We ran LAK on r2SCAN geometries on an O atom (bonded to 2 In and 1 Ga; 2.64 Å from the defect) at interstitial H (charge -1; as a hydroxyl; nearest metals Ga at 2.4 Å, In at 2.6 Å, In at 2.7 Å, Ga at 2.7 Å and Ga at 2.9 Å) in low-density amorphous InGaZnO₄ (5.53 g/cm³) (remark: such values missed their lab check; a learned potential made the glass; metals trap two of the electrons, and in HSE06 such forms are almost never as stable as charge +1) and found that its quadrupole coupling C_Q of ¹⁷O is 3.55 MHz.

We ran HSE06 on r2SCAN geometries on an O atom (bonded to 2 Ga and 1 Zn; 3.67 Å from the defect) at an O vacancy (charge 0; the missing O was bonded to 1 In, 1 Ga and 1 Zn; nearest metals Ga at 1.6 Å, Zn at 1.6 Å, In at 2.0 Å, In at 3.5 Å and Ga at 3.6 Å) in amorphous mixed oxide of indium, gallium and zinc in the atomic proportions 2:1:2 (remark: such values missed their lab check; a learned potential made the glass) and found that its quadrupole coupling C_Q of ¹⁷O is 4.58 MHz.

When an O atom (bonded to 3 Ga; 4.00 Å from the defect) at an O vacancy holding one H (charge -1; as H on metal; the missing O was bonded to 3 Ga; nearest metals Ga at 1.6 Å, Ga at 1.9 Å, Ga at 2.4 Å, Ga at 3.2 Å and Ga at 3.5 Å) in Ga₂O₃ in the amorphous phase is calculated with DFT (r2SCAN) (remark: such values missed their lab check; a learned potential made the glass; metals trap two of the electrons, and in HSE06 such forms are almost never as stable as charge +1), the quadrupole coupling C_Q of ¹⁷O is 4.92 MHz and the field-gradient asymmetry η is 0.20.

When an O atom (bonded to 2 In and 1 Ga; 3.47 Å from the defect) at an O vacancy holding two H (charge +2; as one H on metal and a hydroxyl; the missing O was bonded to 2 In and 2 Zn; nearest metals Zn at 1.9 Å, In at 2.2 Å, In at 2.2 Å, Zn at 2.6 Å and Zn at 3.5 Å) in amorphous mixed oxide of indium, gallium and zinc in the atomic proportions 2:1:1 is calculated with DFT (r2SCAN) (remark: such values missed their lab check; a learned potential made the glass), the quadrupole coupling C_Q of ¹⁷O is 5.04 MHz and the field-gradient asymmetry η is 0.62.

We ran HSE06 on r2SCAN geometries on an O atom (bonded to 3 In; to 3 In and 1 Zn without the defect; 1.94 Å from the defect) at an O vacancy (charge +2; the missing O was bonded to 3 In and 1 Zn; nearest metals Zn at 2.1 Å, In at 2.5 Å, In at 2.8 Å, In at 2.9 Å and Zn at 3.2 Å) in amorphous In-Ga-Zn oxide (In:Ga:Zn = 5:1:3) (remark: such values missed their lab check; a learned potential made the glass; includes a lasting rearrangement of the glass) and found that its quadrupole coupling C_Q of ¹⁷O is 5.86 MHz.

When an O atom (bonded to 3 In; 3.46 Å from the defect) at an O vacancy (charge 0; the missing O was bonded to 1 In, 2 Ga and 1 Zn; nearest metals Ga at 1.6 Å, In at 1.7 Å, Ga at 2.1 Å, Zn at 2.5 Å and Zn at 3.6 Å) in amorphous mixed oxide of indium, gallium and zinc in the atomic proportions 1:2:1 is calculated with HSE06 on r2SCAN geometries (remark: such values missed their lab check; a learned potential made the glass), the quadrupole coupling C_Q of ¹⁷O is 6.16 MHz.